Simulation summary

A F interstitial in Hf₂B₃ (space group Cmcm) was studied in DFT (LDA), where its binding energy of an extra fluorine atom to the host lattice equals 2.38 eV, its V(host + one F atom) − V(host) equals 9.6 Å³ and its change in total magnetization of the cell upon insertion of one F atom equals 0.00 μ_B.
the A15 RhNb₃(211) surface (slab: large) was studied in the study of adsorption in BEEF-vdW (on RPBE's structures), where its standard deviation of the hydrogen adsorption energy over the BEEF-vdW ensemble equals 0.06 eV.
AlZnAg₆ (space group P6̄m2) was studied in DFT-r2SCAN, where its mean atomic volume equals 16.5 Å3/atom.
SrAl2Si2 (space group P-3m1) was studied in DFT-r2SCAN, where its mean atomic volume equals 22.6 Å3/atom.
FeTc₂Si (space group Pmn2₁) was studied in DFT-r2SCAN, where its bulk modulus B_0 equals 230 GPa.
ordered Ba₁.₈₇₅Ca₀.₁₂₅CuO₃ (space group C2) was studied in r2SCAN+U, where its largest site-resolved magnetic moment equals 0.50 μ_B and its saturation magnetization equals 0.00 T.
Within r2SCAN+U, MgCu₈Sr₇O₁₆ (space group I4̄m2) is found to have a mean atomic volume of 12.9 Å3/atom.
Within DFT-HSE06, Al₅Bi₃O₁₂ (space group Ia3̄d) is found to have a computed band gap of 4.36 eV.
Within DFT-r2SCAN, NiPrSb₂ (space group P4/nmm) (remark: 4f levels left out) is found to have a computed band gap of 0.00 eV.
NiAs-type BaO (space group P63/mmc) was studied in DFT-r2SCAN, where its net magnetic moment μ equals 0.00 μB/atom.
Within DFT-r2SCAN, the kesterite-type copper cadmium tin sulphide(123) surface (remark: may be polar) is found to have a surface formation energy of 0.52 J/m^2.
Within DFT-r2SCAN, Al₂NiEr (space group Cmcm) is found to have a ρ of 6.75 g/cm^3, a formation energy with respect to competing phases of -35 meV atom⁻¹ and an electronic density of states at the Fermi level N(E_F) of 0.39 per eV per atom.
SmCdGa (space group P-62m) was studied in DFT-r2SCAN, where its mean atomic volume equals 22.9 Å3/atom.
Within optB86b-vdW, Ga₈AsP₇Se₃₂ (space group I222) is found to have a mean atomic volume of 27.7 Å3/atom.
Within DFT-r2SCAN, a neutral Ga vacancy in ordered GaSb₀.₁₂₅As₀.₈₇₅ (space group F4̄3m) (Ga-rich) is found to have a formation enthalpy of 2.84 eV.
Within DFT-r2SCAN, ZrCa₂O₃ (space group Immm) is found to have a shear modulus of 94 GPa and a Young's modulus (Y) of 233 GPa.